| Formula | Symmetry | Method | Remark | Largest atomic magnetic moment [Bohr magnetons] | μ_0M_s [T] | Magnitude of the spin polarization at the Fermi level [%] | Energy gain of the FM state over the most stable alternative spin configuration [meV per magnetic atom] |
|---|---|---|---|---|---|---|---|
| Ag3O2 | R-3m | r2SCAN meta-GGA | the magnetic order is undecided | 0.16 | 0.09 | 29 | 3.8 |